DFT results

Ga2 Se1 Te1 (P3m1), two-dimensional (2D) nanosheet, 3-layer-thick film by LDA (remark: doubtful) → E_vac − E_VBM 5.32 eV
Al1 O4 Ta1, (001)-cut slab, slab thickness of about 10 Å by HSEsol → E_vac − E_VBM 8.01 eV
Al3 B1 Sb4 (P-43m) by PBE → formation energy per atom 0.07 eV per atom
Al2 In1 N4 Sc1 (I-4), point defect V_Sc^{0}, 32 atoms/cell by PBEsol → total spin moment m_s of the cell 1 μB, highest spin moment of any atom 0.167 μB
rock-salt CdS (Fm-3m), (1 1 0) slab, 5.7 Å slab by PBE (remark: doubtful: it includes the strain energy of another functional's geometry) → γ_surf 0.65 J/m2
Mo1 Te4 W1 (Pm), point defect Bi_Te (site 4 of 8), 1/16 substitution by PBE (remark: doubtful: the k-mesh, or the interpolation on it, may be too coarse) → electronic DOS in a window of about ±0.4 eV centered on the Fermi energy 0.350 states/eV per atom
B20 MnSi (P213), (001) surface, 8.9 Å film by PBEsol → electronic DOS in a window of about ±0.2 eV centered on the Fermi energy 0.570 states/eV per atom, spin polarization near E_F -38.82 %, highest spin moment of any atom 2.708 μB
Ge5 Pb1 Si3 Zr1 (Imm2) by PBEsol → average nearest-neighbor distance around Zr (CN = 4) 2.656 Å
Mo3CrN4 (P-3m1), neutral Mo vacancy (site 1 of 2), 32-atom cell by PBEsol+U → electronic DOS in a window of about ±0.4 eV centered on the Fermi energy 0.336 states/eV per atom, spin polarization near E_F -0.91 %, total spin moment m_s of the cell 11.8 μB, highest spin moment of any atom 2.950 μB
MgPd, (110) film, about 9 Å thick, with Ca for the outermost Mg by LDA → computed electronic band gap 0.00 eV
Zn5S3Se2 (R3m) by Stillinger-Weber (force field) → mean atomic volume 21.1 A^3/atom
TaNbN2 (P-6m2) by PET-MAD-S 1.6 (machine-learned potential) → second-order elastic constant C44 186.5 GPa